Computed values

hexagonal W3Nb3Ge2Si (space group P-62m) | rev-vdW-DF2 | density of states within about 0.2 eV of the Fermi level 0.384 states/eV per atom
rhombohedral ZnNiRhLa (space group R3m) | TM | density of states within about 0.2 eV of the Fermi level 0.566 states/eV per atom | mean Fermi velocity 4.136 10⁵ m/s
tetragonal Ga3N2P (space group I-4m2) | vdW-DF-cx | density of states within about 0.2 eV of the Fermi level 0.063 states/eV per atom
tetragonal diruthenium trisilicide (space group I4/mmm) | r2SCAN meta-GGA | density of states within about 0.2 eV of the Fermi level 0.404 states/eV per atom | spin polarisation near the Fermi level -14.89 % | largest spin moment on one atom 0.583 μB
Ge2SiC (space group Pmm2), -1.5% biaxial strain in the (001) plane | HSE06 hybrid DFT | density of states within about 0.2 eV of the Fermi level 0.204 states/eV per atom | mean Fermi velocity 10.04 10⁵ m/s
tetragonal AlCu2Ni (space group P4/mmm), with the lattice vectors of TiCu2Al | r2SCAN meta-GGA | density of states within about 0.2 eV of the Fermi level 0.456 states/eV per atom | mean Fermi velocity 5.462 10⁵ m/s | largest spin moment on one atom 0.000 μB | Drude plasma energy (mean over directions) 5.637 eV | Drude plasma energy (in the basal plane) 6.266 eV | Drude plasma energy (along c) 4.099 eV
tetragonal VTa2Si2 (space group P4/mbm) | DFT-LDA | density of states within about 0.2 eV of the Fermi level 0.711 states/eV per atom
trigonal Al2Zn2MgBa (space group P-3m1) | r2SCAN meta-GGA | density of states within about 0.2 eV of the Fermi level 0.424 states/eV per atom | Drude plasma energy (mean over directions) 4.389 eV | Drude plasma energy (in the basal plane) 4.673 eV | Drude plasma energy (along c) 3.760 eV | resistivity times mean free path, ρλ (mean over directions) 16.65 10⁻¹⁶ Ω m² | resistivity times mean free path, ρλ (in the basal plane) 15.21 10⁻¹⁶ Ω m²
inverse Heusler GaCoFe2 | MS2 | density of states within about 0.2 eV of the Fermi level 1.037 states/eV per atom | mean Fermi velocity 2.422 10⁵ m/s | spin polarisation near the Fermi level -55.31 % | largest spin moment on one atom 2.554 μB
rocksalt scandium monosulphide, -1.5% uniaxial deformation along [001] | M06-SX | density of states within about 0.2 eV of the Fermi level 0.371 states/eV per atom | mean Fermi velocity 10.63 10⁵ m/s | energy relative to the unstrained cell 4.704 meV/atom | uniaxial stress, positive in tension -4.721 GPa
rhombohedral PbGeSi3 (space group R3m), with the lattice vectors of SnGeSi3 | AM05 | density of states within about 0.2 eV of the Fermi level 0.126 states/eV per atom
ZrHf3C4 (space group Pmmm) | DFT (PBEsol) | density of states within about 0.2 eV of the Fermi level 0.143 states/eV per atom
tetragonal ZnAgMg (space group I4mm), with the lattice vectors of MgRhZn | r2SCAN meta-GGA | density of states within about 0.2 eV of the Fermi level 0.231 states/eV per atom | mean Fermi velocity 11.52 10⁵ m/s | Drude plasma energy (mean over directions) 7.823 eV | Drude plasma energy (in the basal plane) 8.345 eV | Drude plasma energy (along c) 6.657 eV | resistivity times mean free path, ρλ (mean over directions) 10.30 10⁻¹⁶ Ω m²
tetragonal Zn2Cu4Ca (space group I4/mmm), with the lattice vectors of CaAg4Zn2 | DFT (PBEsol) | density of states within about 0.2 eV of the Fermi level 0.345 states/eV per atom
fluorite-type cobalt disilicide (space group Fm-3m), shear strain of +2.25% between the [110] and [001] directions | DFT-LDA | density of states within about 0.2 eV of the Fermi level 0.338 states/eV per atom | mean Fermi velocity 7.512 10⁵ m/s | energy relative to the unstrained cell 2.092 meV/atom | shear stress 2.309 GPa
β-Sn (space group I41/amd), -0.5% uniaxial strain along [001] | LDA+SOC | density of states within about 0.2 eV of the Fermi level 0.458 states/eV per atom | mean Fermi velocity 12.71 10⁵ m/s | energy relative to the unstrained cell 0.169 meV/atom | uniaxial stress, positive in tension -0.402 GPa
tetragonal FeLa3Sb (space group P4mm) | AM05 | density of states within about 0.2 eV of the Fermi level 0.829 states/eV per atom
orthorhombic ordered Hf0.5Zr0.5Pd (space group Pmmm), with the lattice vectors of HfZrAu2 | DFT-LDA | density of states within about 0.2 eV of the Fermi level 1.007 states/eV per atom | mean Fermi velocity 4.278 10⁵ m/s
hexagonal SnZr3 (space group P6_3/mmc) | PBEsol+SOC | density of states within about 0.2 eV of the Fermi level 0.862 states/eV per atom
ZrAuCuSn (space group F-43m) | DFT (PBEsol) | density of states within about 0.2 eV of the Fermi level 0.434 states/eV per atom
tetragonal Au2TaScCa (space group I-4m2) | DFT (PBEsol) | density of states within about 0.2 eV of the Fermi level 1.099 states/eV per atom | shear modulus (Hill average) 16.44 GPa | Young's modulus (Hill average) 46.52 GPa | elastic constant C11 112.1 GPa | elastic constant C12 64.08 GPa | elastic constant C13 96.48 GPa
orthorhombic AlCd4 (space group Immm), with the lattice vectors of Mg4Al | DFT (PBEsol) | density of states within about 0.2 eV of the Fermi level 0.353 states/eV per atom
orthorhombic TiWTa (space group Amm2), with the lattice vectors of TaWMo | SG4 | density of states within about 0.2 eV of the Fermi level 1.141 states/eV per atom
ZrSeTe (space group C2/m), +0.8% uniaxial strain along [100] | r²SCAN+rVV10 | density of states within about 0.2 eV of the Fermi level 0.084 states/eV per atom | energy relative to the unstrained cell 0.190 meV/atom | uniaxial stress, positive in tension 0.241 GPa